DFT results

Task: estimate the PET-MAD-S 1.6 (machine-learned potential) result for WNbCo6 [P4/mmm] (+1.2% biaxial strain in the (001) plane).
Answer: volume 11.7 Å³/atom

Q: What does Tersoff (force field) give for B4 zinc monoxide (uniaxial [0001] strain of -1.2%)?
A: The energy relative to the unstrained cell is 0.782 meV/atom and the uniaxial stress, positive in tension is -1.763 GPa.